Task: estimate the r²SCAN+rVV10 result for AgCd2GaSe2S2 (Cm).
Answer: shortest Ga–S bond length 2.24 Å, shortest Ga–Se bond length 2.42 Å, shortest Cd–S bond length 2.52 Å, shortest Cd–Se bond length 2.54 Å and shortest Ag–S bond length 2.55 Å

Task: estimate the r²SCAN+rVV10 result for alpha-PbSnF4 (P4/nmm).
Answer: shortest Sn–F bond length 2.09 Å and shortest Pb–F bond length 2.49 Å

Q: What does DFT-r2SCAN give for Ca3La4O9 (R3)?
A: The shortest Ca–O bond length is 2.26 Å and the shortest La–O bond length is 2.28 Å.

Task: estimate the r²SCAN+rVV10 result for AgCuIn2Se4 (I-42m).
Answer: shortest Cu–Se bond length 2.40 Å, shortest In–Se bond length 2.61 Å and shortest Ag–Se bond length 2.62 Å

Task: estimate the r²SCAN+U result for MgMnP2O7 (C2).
Answer: shortest P–O bond length 1.51 Å, shortest Mg–O bond length 2.04 Å and shortest Mn–O bond length 2.12 Å

Q: What does DFT-r2SCAN give for CuSO4·3H2O (Cc)?
A: The shortest H–O bond length is 0.98 Å, the shortest S–O bond length is 1.47 Å and the shortest Cu–O bond length is 1.95 Å.

Q: What does DFT-r2SCAN give for CaAu4Sb2 (Pnma)?
A: The shortest Au–Sb bond length is 2.81 Å, the closest Au–Au contact distance is 2.84 Å and the shortest Ca–Au bond length is 3.02 Å.

Q: What does r²SCAN+U give for K2NaVF6 (R-3m)?
A: The shortest V–F bond length is 1.94 Å, the shortest Na–F bond length is 2.21 Å and the shortest K–F bond length is 2.93 Å.

Q: What does DFT-r2SCAN give for Ba6SnNb4O18 (R-3m)?
A: The shortest Nb–O bond length is 1.84 Å, the shortest Sn–O bond length is 2.08 Å and the shortest Ba–O bond length is 2.71 Å.

Task: estimate the DFT-r2SCAN result for Mn5GaSe8 (F-43m).
Answer: shortest Ga–Se bond length 2.46 Å and shortest Mn–Se bond length 2.48 Å

Q: What does r²SCAN+rVV10 give for Na2Sn(OH)6 (R-3)?
A: The shortest O–H bond length is 0.97 Å, the shortest Sn–O bond length is 2.07 Å and the shortest Na–O bond length is 2.36 Å.

Q: What does r²SCAN+rVV10 give for Nd2TeS2 (P-3m1)?
A: The shortest Nd–S bond length is 2.78 Å and the shortest Nd–Te bond length is 3.38 Å.

Task: estimate the DFT-r2SCAN result for Mn2Co21B6 (Fm-3m).
Answer: shortest Co–B bond length 2.07 Å, closest Co–Co contact distance 2.31 Å and shortest Mn–Co bond length 2.40 Å

Q: What does DFT-r2SCAN give for Cu3AsO4 (I-42m)?
A: The shortest As–O bond length is 1.72 Å and the shortest Cu–O bond length is 2.08 Å.

Task: estimate the DFT-r2SCAN result for Cr2S3 (P-31c).
Answer: shortest Cr–S bond length 2.38 Å

Q: What does DFT-r2SCAN give for BeB2C2 (Pmmn)?
A: The shortest B–C bond length is 1.54 Å and the shortest Be–C bond length is 1.82 Å.

Task: estimate the DFT-r2SCAN result for CrN (I41md).
Answer: shortest Cr–N bond length 2.04 Å

Task: estimate the r²SCAN+rVV10 result for ZnS2O6F2 (P-3).
Answer: shortest S–O bond length 1.45 Å, shortest S–F bond length 1.56 Å and shortest Zn–O bond length 2.07 Å

Task: estimate the DFT-r2SCAN result for La2SnO2 (I4/mmm).
Answer: shortest La–O bond length 2.36 Å and shortest La–Sn bond length 3.77 Å

Q: What does DFT-r2SCAN give for LaIn3S6 (P21/m)?
A: The shortest In–S bond length is 2.55 Å and the shortest La–S bond length is 2.87 Å.

Q: What does r²SCAN+U give for Sr6Ti3MoO14 (Pmm2)?
A: The shortest Mo–O bond length is 1.95 Å, the shortest Ti–O bond length is 1.95 Å and the shortest Sr–O bond length is 2.44 Å.

Task: estimate the r²SCAN+U+rVV10 result for MnRe2O8 (C2/m).
Answer: shortest Re–O bond length 1.71 Å and shortest Mn–O bond length 2.13 Å

Task: estimate the DFT-r2SCAN result for V2S3 (P-1).
Answer: shortest V–S bond length 2.35 Å

Q: What does DFT-r2SCAN give for CaZn (Cmcm)?
A: The closest Zn–Zn contact distance is 2.60 Å and the shortest Ca–Zn bond length is 3.13 Å.

Task: estimate the DFT-r2SCAN result for Na2PdH2 (I4/mmm).
Answer: shortest Pd–H bond length 1.69 Å and shortest Na–H bond length 2.37 Å

Task: estimate the DFT-r2SCAN result for Sr(NH2)2 (I41/amd).
Answer: shortest N–H bond length 1.02 Å and shortest Sr–N bond length 2.62 Å

Q: What does DFT-r2SCAN give for MgCdO2 (Cm)?
A: The shortest Mg–O bond length is 1.96 Å and the shortest Cd–O bond length is 2.18 Å.

Q: What does r²SCAN+rVV10 give for CsHgBr3 (P3121)?
A: The shortest Hg–Br bond length is 2.54 Å and the shortest Cs–Br bond length is 3.70 Å.

Q: What does DFT-r2SCAN give for Ba4BiInO8 (Cmmm)?
A: The shortest Bi–O bond length is 2.09 Å, the shortest In–O bond length is 2.14 Å and the shortest Ba–O bond length is 2.56 Å.

Task: estimate the DFT-r2SCAN result for Ca6GaN5 (P63/mcm).
Answer: shortest Ga–N bond length 1.86 Å and shortest Ca–N bond length 2.41 Å

Q: What does r²SCAN+rVV10 give for CuPdF4 (P21/c)?
A: The shortest Cu–F bond length is 1.87 Å and the shortest Pd–F bond length is 1.97 Å.

Task: estimate the r²SCAN+rVV10 result for NaLiTe (Pnma).
Answer: shortest Li–Te bond length 2.80 Å and shortest Na–Te bond length 3.13 Å